According to r2SCAN+rVV10, a Ga atom occupying a Si lattice site in Zn2SiO4-V (1 out of 4) (remark: doubtful) has a net spin moment of the cell of 0.493 μB and a largest spin moment on one atom of 0.086 μB. At the PBEsol+D3(BJ) level, neutral interstitial Cs in Cs2AsTe3 (P2_1/c) (24-atom supercell, elemental reference states) (remark: doubtful: it includes the strain energy of another functional's geometry) shows a formation energy of -1.5 eV. According to r2SCAN+D3(BJ)-ATM, half-Heusler TiRhSb (F-43m) has a formation energy of -1.0 eV/atom. At the r2SCAN meta-GGA level, In4PAsBiSb (Pm) shows a shear modulus (Hill average) of 23.31 GPa, a Young's modulus (Hill average) of 60.31 GPa, an energy of mixing from In4PAsSb2 and In4PAsBi2 in the Amm2 structure of 1.802 meV/atom, a Poisson's ratio (Hill average) of 0.294, a longitudinal speed of sound in a polycrystal of 3.691 km/s and a transverse speed of sound in a polycrystal of 1.994 km/s. At the DFT-LDA level, a sheet of Cu2SnCl6 (R3) (1 layer) shows a hole mass (harmonic mean over directions) of 1.868 m_e. According to HSE06 hybrid DFT, Ba3Pd3Cu (C2/m) (remark: doubtful: it includes the strain energy of another functional's geometry) has a formation energy of -0.5 eV/atom. According to mBEEF, La6CSb2 (Fm-3m) has a density of states within about 0.2 eV of the Fermi level of 1.221 states/eV per atom. According to optB88-vdW, Nb5CrCN5 (Pm) (remark: not the ground state) has a density of states within about 0.4 eV of the Fermi level of 0.423 states/eV per atom, a spin polarisation near the Fermi level of 6.21 % and a largest spin moment on one atom of 2.776 μB. According to PET-OMAD-S (machine-learned potential), Ba2GaSe (Cmcm) has a formation energy of -1.2 eV/atom. According to BEEF-vdW, the (11-20) face of Y4SeS2 (R-3m) (9.6 Å thick) has a calculated band gap of 0.0 eV. According to DFT (PBEsol), a B atom occupying an O lattice site (next to 1 Al and 2 W) in WAlO4 (Cmmm) (x_B = 25%) has a density of states within about 0.4 eV of the Fermi level of 0.395 states/eV per atom. At the DFT (PBEsol) level, the (010) surface of SrS2 (C2/c) (6.7 Å film) shows an electron affinity of 2.8 eV.